First-principles data

With LAK, we obtain for rhombohedral Mn3TeO6 (#146) (remark: doubtful: it includes the strain energy of another functional's geometry) an energy of formation of -1.82 eV per atom.
Calculations on ferroelectric NbLiO3 (uniaxial [0001] strain of +0.8%) with DFT (PBEsol) yield an energy relative to the unstrained cell of 0.341 meV/atom and a uniaxial stress, positive in tension of 1.583 GPa.
Measurements on unstrained Al3Nb (tI8 (Al3Ti type), I4/mmm) find a band gap of 0 eV (a metal, no gap). With MS2, we obtain for D022 Al3Nb (ε_biax = +2.25% in the (001) plane) a calculated band gap of 0.00 eV.
With TPSS, we obtain for KFe2S6 (Fd-3m) (remark: not the ground state) a density of states within about 0.4 eV of the Fermi level of 0.744 states/eV per atom, a spin polarisation near the Fermi level of -29.44 % and a largest spin moment on one atom of 1.768 μB.
Calculations on cubic ordered Al0.75In0.25N (#215) (ordered variant in P-42m) with SevenNet-l3i5+D3(BJ) (machine-learned potential) yield a volume of 11.5 Å³ per atom.
Calculations on monoclinic ordered Si0.5Ge0.5 (#8) with DFT (PBE) yield a calculated smallest direct gap of 0.714 eV.
Calculations on tetragonal TiSr2N2I2 (#139) (external pressure of 10 GPa) with DFT-LDA (remark: doubtful: the gap is so narrow that the bands may be inverted) yield a mean electron mass of 0.49 electron masses.
Calculations on trigonal PbSiGe2 (#156) with DFT (PBEsol) yield a density of states at the Fermi level of 0.148 states/eV per atom and a mean Fermi velocity of 3.883 10⁵ m/s.
Calculations on trigonal ordered Ga0.625Al0.375Se (#156) (ε_biax = +3% in the (0001) plane) with HSE06@PBE yield a calculated smallest direct gap of 1.236 eV.
With MACE-MPA-0 (machine-learned potential), we obtain for Hf2Cd (I4/mmm) (remark: without LO-TO splitting) a top optical phonon of 131 cm⁻¹.
With PBEsol+D3, we obtain for cubic K6NBr3 (#225) a volume of 35.8 Å³ per atom.
Calculations on Sr2ZrSnO6 (P4/m) (+2% biaxial strain in the (001) plane, other dimensions held) with MACE-MPA-0+D3(BJ) (machine-learned potential) yield an energy relative to the unstrained cell of 10.73 meV/atom and a mean in-plane stress, positive in tension of 5.929 GPa.
With DFT (PBEsol), we obtain for tetragonal GaAlCaSe4 (#82) a mean electron mass of 0.28 electron masses.
With PBE+D3(BJ), we obtain for orthorhombic WTaSe4 (#59) (uniaxial [001] strain of +2%) a longest distance from Se to its first shell of neighbours of 2.606 Å and a mean transverse strain of -0.329 %.
Experimentally, RbBr (rocksalt, Fm-3m) has a band gap of 7.4 eV. Calculations on CsCl-type RbBr (Pm-3m) with PBE0 yield a calculated smallest direct gap of 6.169 eV.
Calculations on hexagonal TiBaO3 (#194) (biaxially strained by -3% in the (0001) plane, cell otherwise fixed) with DFT (PBE) (remark: doubtful) yield an energy relative to the unstrained cell of 28.24 meV/atom.
With r2SCAN+D3(BJ), we obtain for AsI3 (R-3) (at 1 GPa) (remark: doubtful) a hole mass (harmonic mean over directions) of 0.901 m_e.
Calculations on TiNbRu2 (P4/mmm) (-1.5% uniaxial strain along [110]) with DFT (r2SCAN) (remark: without LO-TO splitting) yield a top optical phonon of 306 cm⁻¹.
With rVV10, we obtain for an atomically thin sheet of PtSn2S3Se3 (remark: doubtful) an electron affinity of 4.77 eV.
Calculations on orthorhombic MgB2CGe (#31) with DFT (PBEsol) yield a density of states within about 0.2 eV of the Fermi level of 0.192 states/eV per atom.
With rVV10, we obtain for Nb3RuCN2 (I4mm) a density of states within about 0.2 eV of the Fermi level of 0.602 states/eV per atom.
With DFT (r2SCAN), we obtain for monoclinic Ti3SiO8 (#5) (remark: doubtful) a hole mass (harmonic mean over directions) of 1.550 m_e.
With revPBE+D3, we obtain for Zn2SSe (P-4m2) (+1.6% biaxial strain in the (110) plane) (remark: without LO-TO splitting) a top optical phonon of 302 cm⁻¹.
Calculations on tetragonal CuS (#131) (external pressure of 20 GPa) with DFT (r2SCAN) yield a mean Fermi velocity of 6.874 10⁵ m/s.